DFT results

Task: estimate the optB88-vdW//rev-vdW-DF2 result for (CH3)3CNH2 on Ir(111) with 7.8 preadsorbed CO per nm² (surface cell area 1.03 nm²) (remark: the same calculation in rev-vdW-DF2 missed its lab check on clean surfaces; the layer rearranges into a higher form than its reference, and a lower one may exist).
Answer: adsorption energy E_ads (negative = bound) -0.94 eV and shift in adsorption energy vs. the clean surface (positive if weaker) 0.68 eV

Task: estimate the optB88-vdW//rev-vdW-DF2 result for Si2H6 on Mo(321) with 3.0 preadsorbed (CH3)3CN per nm² (surface cell area 1.67 nm²) (remark: the same calculation in rev-vdW-DF2 missed its lab check on clean surfaces; an adsorbed state may be short-lived; only a state on top of the layer, and a chemisorbed one may have been missed; it may split as it lands; the layer has a lower arrangement that the search missed).
Answer: adsorption energy E_ads (negative = bound) -0.49 eV

Q: What does rev-vdW-DF2 give for O2 adsorbed on Ru(10-15) precovered with 1.8 PhEt per nm² (1.69 nm² cell, PhEt: ethylbenzene) (remark: this method missed its lab check on clean surfaces; an adsorbed state may be short-lived; only a state on top of the layer, and a chemisorbed one may have been missed; it may split as it lands)?
A: The adsorption energy E_ads (negative = bound) is -0.30 eV.

Q: What does r2SCAN+rVV10//rev-vdW-DF2 give for CO-precovered (3.0 nm⁻²), Si-terminated Mo3Si(110) with adsorbed SiHCl3 (surface cell area 1.35 nm²) (remark: the same calculation in rev-vdW-DF2 missed its lab check on clean surfaces)?
A: The adsorption energy E_ads (negative = bound) is -0.59 eV and the shift in adsorption energy vs. the clean surface (positive if weaker) is -0.07 eV.

Q: What does RPBE//rev-vdW-DF2 give for Al(CH3)2Cl adsorbed on an aluminum-terminated RuAl(100) slab precovered with 16.7 oxygen atoms per nm² (surface cell area 1.07 nm²) (remark: the same calculation in rev-vdW-DF2 missed its lab check on clean surfaces; the surface itself rearranges; the layer rearranges into a lower form than its reference; it may split as it lands; the layer has a lower arrangement that the search missed)?
A: The adsorption energy E_ads (negative = bound) is -1.57 eV.

Task: estimate the RPBE-D3//r2SCAN+rVV10 result for octafluorocyclobutane adsorbed on hydroxylated bixbyite Y2O3(111), with 3.1 bridging OH per nm² (molecularly adsorbed at 0.52 per nm²) (remark: not checked against measurements).
Answer: adsorption energy (negative if bound) -0.27 eV

Q: What does rev-vdW-DF2 give for Si2Cl6 adsorbed on Si-terminated TaSi2(10-12) precovered with 11.8 Si per nm² (1.53 nm² cell) (remark: this method missed its lab check on clean surfaces)?
A: The adsorption energy E_ads (negative = bound) is -0.68 eV and the shift in adsorption energy vs. the clean surface (positive if weaker) is -0.16 eV.

Task: estimate the optB88-vdW//rev-vdW-DF2 result for atomic Cl adsorbed on Al-terminated Al3Ta(110) precovered with 4.3 I per nm² (1.4 nm² cell) (remark: the same calculation in rev-vdW-DF2 missed its lab check on clean surfaces).
Answer: adsorption energy E_ads (negative = bound) -3.21 eV and shift in adsorption energy vs. the clean surface (positive if weaker) 0.68 eV